DFT results

| Compound | System | Functional | Remark | Result |
|---|---|---|---|---|
| aqueous cleavage of the Si-N bond of Si(NH2)2F-NHSiH3 (a cluster model of silicon nitride) by HO2⁻ (keeping its O-O bond) | plus 3 explicit H2O, etchant conc. 1 M, proceeding associatively | PBE0-D3(BJ)/SMD//B3LYP-D4 | this method missed its lab check; in ωB97M-V/SMD it lies below a neighboring minimum, so is no barrier from that side | Gibbs free energy of the second transition state (H transfer) relative to the separated reactants at 25 °C 20.0 kJ/mol |
| aqueous cleavage of the Si-O bond of Si(OH)2-O in the ring Si(OH)2O(Si(OH)2O) (a cluster model of strained SiO2) by HF with H3O⁺ | microsolvated by 3 additional H2O, c(preassociated etchant) = 1 mol/L, associative path | r2SCAN-D4/SMD//B3LYP-D4 | this method missed its lab check; a structure keeps a stray imaginary mode | Gibbs free energy of TS2 (Si–O bond cleavage with 3 H transfers) relative to the separated reactants at 25 °C 2.7 kJ/mol |
| aqueous Si-N bond scission in Si(NHSiH3)2(NH2)-NHSiH3 (a cluster representing silicon nitride) by HF in the presence of H3O⁺ | microsolvated by 3 additional H2O, c(preassociated etchant) = 1 mol/L, associative path | PBE0-D3(BJ)/SMD//B3LYP-D4 | this method missed its lab check; in ωB97M-V/SMD it lies below a neighboring minimum, so is no barrier from that side | Gibbs free energy of the second transition state (H transfer) relative to the separated reactants at 25 °C -53.7 kJ/mol |
| the aqueous cleavage of the Si-N bond of Si(NH2)3-NHSi(OH)3 (a cluster model of silicon nitride) by water (helped by H3PO4) | 3 further explicit waters, etchant at 1 mol/L, associative path | LC-ωPBE-D3(BJ)/SMD//B3LYP-D4 | this method missed its lab check; in ωB97M-V/SMD it lies below a neighboring minimum, so is no barrier from that side | ΔG‡ of TS2 (2 H transfers) measured from the separated reactants at 25 °C -40.4 kJ/mol; Gibbs energy of the seventh transition state relative to the separated reactants (H transfer, 25 °C) -82.7 kJ/mol |
| the aqueous cleavage of the Si-Ge bond of Si(GeH3)3-GeH3 (a cluster model of SiGe) by OH⁻ | 3 further explicit waters, etchant at 1 mol/L, associative path | LC-ωPBE-D3(BJ)/SMD//B3LYP-D4 | this method missed its lab check; no saddle was found, so a constrained structure stands in for it | G_rel(TS2) at 25 °C (Si–Ge bond rupture, isolated reactants = 0) 74.1 kJ/mol |
| F⁻-induced Si–N bond scission in Si(NHSiH3)(NH2)2-NHSiH3 (a cluster representing silicon nitride) in water | plus 3 explicit H2O, etchant conc. 1 M, proceeding associatively | PBE0-D3(BJ)/SMD//B3LYP-D4 | this method missed its lab check; in ωB97M-V/SMD it lies below a neighboring minimum, so is no barrier from that side | Gibbs free energy of the second transition state (H transfer) relative to the separated reactants at 25 °C 66.2 kJ/mol |
| the aqueous cleavage of the Ga-P bond of Ga(OH)2(H2O)-PH2 (a cluster model of GaP) by water | 3 further explicit waters, in pure water, hydrolysis | ωB97M-V/SMD//B3LYP-D4 | this method missed its lab check; in ωB97M-V/SMD it lies below a neighboring minimum, so is no barrier from that side; includes the metal's uptake of water; the metal may hold too few waters | G_rel(TS2) at 25 °C (Ga–P bond rupture, isolated reactants = 0) 5.6 kJ/mol |
| hydrolytic Si–N scission mediated by aqueous H3PO4 in a Si(NH2)(OH)2-N(SiH3)2 cluster representing silicon nitride | plus 3 explicit H2O, etchant conc. 1 M, proceeding associatively | LC-ωPBE-D3(BJ)/SMD//B3LYP-D4 | this method missed its lab check; in ωB97M-V/SMD it lies below a neighboring minimum, so is no barrier from that side | Gibbs free energy of the second transition state (H transfer) relative to the separated reactants at 25 °C -0.1 kJ/mol |
| the aqueous cleavage of the B-O bond of B(OH)2-OSi(OH)3 (a cluster model of borosilicate glass) by water (helped by acetic acid) | 3 further explicit waters, etchant at 1 mol/L, associative path | ωB97M-V/SMD//B3LYP-D4 | this method missed its lab check; in ωB97M-V/SMD it lies below a neighboring minimum, so is no barrier from that side | ΔG‡ of TS2 (2 H transfers) measured from the separated reactants at 25 °C 42.8 kJ/mol |
| the aqueous cleavage of the Si-N bond of Si(NH2)2-NH in the ring Si(NH2)2NH(SiH2NH) (a cluster model of silicon nitride) by HF with H3O⁺ | 3 further explicit waters, etchant at 1 mol/L, its parts already together, associative path | ωB97M-V/C-PCM//B3LYP-D4 | this method missed its lab check; in ωB97M-V/SMD it lies below a neighboring minimum, so is no barrier from that side | Gibbs free energy of the second transition state (H transfer) relative to the separated reactants at 25 °C -71.9 kJ/mol |
| Ge-H bond cleavage in Ge(SiH3)2(OH)-H (SiGe cluster model) by aqueous OH⁻ | plus 3 explicit H2O, etchant conc. 1 M, proceeding associatively | ωB97M-V/SMD//B3LYP-D4 | this method missed its lab check; no saddle was found, so a constrained structure stands in for it | G_rel(TS2) at 25 °C (Ge–H bond rupture, isolated reactants = 0) 97.1 kJ/mol |
| aqueous cleavage of the Ge-F bond of Ge(OH)3-F by H2O2 (keeping its O-O bond) | plus 3 explicit H2O, etchant conc. 1 M, proceeding associatively | ωB97M-V/C-PCM//B3LYP-D4 | this method missed its lab check; in ωB97M-V/SMD it lies below a neighboring minimum, so is no barrier from that side | Gibbs free energy of the second transition state (H transfer) relative to the separated reactants at 25 °C 25.9 kJ/mol |